Simulation summary

| Compound | Case | Functional | Remark | Result |
|---|---|---|---|---|
| Ga$_2$O$_3$ with an amorphous structure | Ga atom (bonded to 4 O; 2.39 Å from the defect) at interstitial H (charge +1; as a hydroxyl; nearest metals Ga at 2.4 Å, Ga at 2.5 Å, Ga at 2.7 Å, Ga at 3.1 Å and Ga at 3.3 Å) | HSE06 on r2SCAN geometries | such values missed their lab check; a learned potential made the glass; includes a lasting rearrangement of the glass | quadrupole interaction constant C_Q of the ⁷¹Ga nucleus 32.7 MHz |
| InGaZnO$_4$ with an amorphous structure | O atom (bonded to 1 In, 1 Ga and 2 Zn; 2.99 Å from the defect) at interstitial H (charge +1; as a hydroxyl; nearest metals Ga at 2.4 Å, Zn at 2.5 Å, Zn at 2.7 Å, Zn at 2.8 Å and Ga at 3.0 Å) | r2SCAN | not checked against measurements; a learned potential made the glass; without the cell's charged background, about 0.2 eV higher per unit of positive charge; with the core hole its sign may differ | initial-state chemical shift of the O 1s binding energy from its mean in the defect-free film 0.77 eV; defect-induced initial-state shift in the O 1s binding energy of the same atom 0.10 eV |
| isolated slab with 6 metal-atom layers built from bulk P21/c ZrO$_2$ in the (001) orientation | with 1 adsorbed HF per face in a 27 Å² surface unit cell | HSE06 on r2SCAN+rVV10 geometries | not checked against measurements | γ$_{surf}$ (mean of both faces, relative to the crystal and free HF at 0 K) 0.11 J m-2; energy with respect to the bulk monoclinic (P21/c) phase and isolated HF at 0 K 30.5 meV per cation; total-energy change on adsorption per HF added to the pristine slab (negative if stabilizing) -2.290 eV |
| methylated amorphous SiO$_2$ as a model for SiOCH, with 2.8 Si–CH$_3$ nm⁻² and 1.4 OH nm⁻² | reaction O-H* + Al(iBu)3 → O-Al(iBu)2* + isobutane (Al(iBu)3 = triisobutylaluminium), at a gas pressure of 10 Pa, in a 1.45 nm² simulation cell | transition-state theory on ωB97M-V//r2SCAN+rVV10 | r2SCAN+rVV10 missed its lab check on sticking probabilities; one patch of a glass that a learned potential made; the slab may have a lower form | lg(k$_{rev}$/s⁻¹), T = 250 °C -5.2; log10 of the reaction probability per surface collision at 250 °C 0.0 |